| formula | symmetry | case | functional | remark | solute–vacancy binding energy (positive = attractive) [eV] |
|---|---|---|---|---|---|
| Nb4N3 | I4/mmm | vacancy-mediated indium diffusion, substitutional on the Nb site, paired with V_Nb | PBEsol on r2SCAN geometries | not checked against measurements; the host rearranges differently round the pair and the lone vacancy | 0.71 |
| V2AlC | P63/mmc | vacancy-mediated platinum diffusion, substitutional on the Al site, paired with V_Al | PBEsol on r2SCAN geometries | not checked against measurements | -0.02 |
| Ni2Si | Pnma | Al migration by the vacancy mechanism, on Ni's site, paired with a vacancy of Ni, axes b < a < c | PBEsol on r2SCAN geometries | not checked against measurements | 0.21 |
| Ti2CN | I41/amd | vacancy-mediated manganese diffusion, ordered alloy, substitutional on the Ti site, paired with a Ti vacancy | RPBE on r2SCAN geometries | not checked against measurements | 0.32 |
| ScAl | Pm-3m | W migration by the vacancy mechanism, on Al's site, paired with a vacancy of Al | optB86b-vdW on r2SCAN geometries | not checked against measurements | -0.15 |
| IrAl | Pm-3m | vacancy-mediated lithium diffusion, substitutional on the Al site, paired with V_Al | RPBE on r2SCAN geometries | not checked against measurements; may not be converged with the cell's size | -0.28 |
| MoN | Pnma | vacancy-mediated platinum diffusion, Mo-site substitution plus Mo vacancy, b < c < a cell convention | RPBE on r2SCAN geometries | not checked against measurements; the perfect host can distort, which makes this less sure; a structure wasn't relaxed in its final electronic state | 0.76 |
| RhSi | Pnma | Cr migration by the vacancy mechanism, on Rh's site, paired with a vacancy of Rh, axes b < a < c | DFT-r2SCAN | not checked against measurements | 0.19 |
| TaN | P-6m2 | vacancy-mediated sodium diffusion, substitutional on the Ta site, paired with V_Ta | PBEsol on r2SCAN geometries | not checked against measurements; a structure wasn't relaxed in its final electronic state | 0.84 |
| Ti3SiC2 | P63/mmc | vacancy-mediated vanadium diffusion, substitutional on the Si site, paired with V_Si | RPBE on r2SCAN geometries | not checked against measurements | -0.02 |
| NbSi2 | P6222 | K migration by the vacancy mechanism, on Si's site, paired with a vacancy of Si | PBEsol on r2SCAN geometries | not checked against measurements | 2.03 |
| TiSi | Pnma | vacancy-mediated silver diffusion, Ti-site substitution plus Ti vacancy, b < c < a cell convention | RPBE on r2SCAN geometries | not checked against measurements | 0.34 |